Simulation summary

Compound & Space group & Method & V/N [Å³/atom] \\
\hline
Ag6In3Al & P2_1/m & DFT (r2SCAN) & 19 \\
FeNi14P & P4/mmm & DFT (r2SCAN) & 11 \\